Compound  Space group  System  Method  Remark  Result
h-boron nitride  P63/mmc  N–Mg complex (N_{B}–Mg_{B}), at the measured lattice, charge -1, atom: N with 3 N at 1.39 to 1.52 Å, part of the defect  HSE06 ΔSCF on r²SCAN geometries  such values missed their lab check  ΔBE(N 1s) vs. defect-free bulk 2.11 eV
Si3N4 on the polar faces of Al0.25Ga0.75N  -  N atom (bonded to 1 Si at 1.87 Å, 1 Al at 1.90 Å and 2 Ga at 1.96 to 1.98 Å; 0.0 Å from the defect's centre; 0.7 Å into the Al0.25Ga0.75N from the interface at the N face (000-1) of Al0.25Ga0.75N) at an N dangling bond (backed by two Ga and one Al) (charge -1; 0.7 Å into the Al0.25Ga0.75N from the interface at the N face (000-1) of Al0.25Ga0.75N) in a stack  HSE06 ΔSCF  atoms' shifts narrowly missed their lab check; one small model of the interface; the defect has rebonded away from its first site  ΔEB(N 1s) with respect to the mean EB inside the Al0.25Ga0.75N without the defect -0.02 eV
wurtzite AlN  P63mc  Ga on Al's site next to Ge on Al's site, charge +1, atom: N with 1 Ge at 1.88 Å, 2 Al at 1.91 Å and 1 Ga at 1.98 Å, 1.9 Å from the defect  PBEsol ΔSCF on r²SCAN geometries  such values missed their lab check  ΔBE(N 1s) vs. defect-free bulk 1.21 eV
pseudomorphic Al0.25Ga0.75N on GaN(0001)  -  N atom (bonded to 4 Ga at 1.91 to 1.97 Å; 2.6 Å from the defect's centre; 1.6 Å into the GaN from the interface at the Ga face (0001) of GaN) at an N vacancy with added F (charge 0; 2.2 Å into the GaN from the interface at the Ga face (0001) of GaN) in a stack  HSE06 ΔSCF  atoms' shifts narrowly missed their lab check; one small model of the interface; the alloy is an ordered stand-in  ΔBE (N 1s, same atom, with defect minus without) 0.00 eV
gaseous trisilylamine (SiH3(NSi2H6))  -  N atom (bonded to 3 Si), gas phase, single molecule  CCSD(T) with a fixed core hole on r²SCAN+rVV10 geometries  -  ΔEB(N 1s) relative to N bound to 3 H in NH3(g) -1.69 eV
hydroxylated w-ZnO(0001) with a bridging OH coverage of 5.6 nm⁻²  -  N atom (in C8H24N4Ta; bonded to 2 C and Ta, and to Zn of the surface) of the adsorbed product of the step O-H* + Ta(NMe2)5 → O-Ta(NMe2)4* + HNMe2, θ = 0.92 nm⁻²  HSE06 ΔSCF on r²SCAN+rVV10 geometries  not checked against measurements; the slab has an unscreened polarization field; the product may have lower forms  shift of the N 1s binding energy relative to N bonded to 2 C and Ta in gaseous Ta(NMe2)5, mean over 5 alike atoms -2.02 eV
amorphous InGaZnO4 bearing 6.9 OH groups per square nanometer  -  N atom (bonded to 2 C and Zr, and to Ga of the surface; N-C 1.47 to 1.48 Å, N-Zr 2.26 Å, N-surface Ga 2.07 Å) of intact adsorbed ZrCp(NMe2)3, θ = 0.86 nm⁻²  r²SCAN ΔSCF on r²SCAN+rVV10 geometries  not checked against measurements; one small patch, and a learned potential made the glass; the surface is metastable, as it has a lower form; at best metastable, as a reacted form is lower  N 1s CLS relative to gas-phase ZrCp(NMe2)3 reference (N bonded to 2 C and Zr, mean over 3 atoms) 1.00 eV; initial-state part of the N 1s shift (relative to N bonded to 2 C and Zr in gaseous ZrCp(NMe2)3, a mean over 3 such atoms) 1.95 eV; final-state (screening) part of the N 1s shift (relative to N bonded to 2 C and Zr in gaseous ZrCp(NMe2)3, a mean over 3 such atoms) -0.95 eV
bixbyite (Ia-3) In2O3 with a hydroxylated (111) face carrying bridging OH at an areal density of 3.4 nm⁻²  -  N atom (in C8H25HfN4; bonded to 2 C and Hf; one of 2 alike) of reacted Hf(NMe2)4 (turned into C8H25HfN4 (with H from the slab, on In and O)), θ = 0.56 nm⁻²  PBEsol ΔSCF on r²SCAN+rVV10 geometries  not checked against measurements; other products may be lower  N 1s binding energy shift relative to N bonded to 2 C and one Hf in gas-phase TDMAH -1.21 eV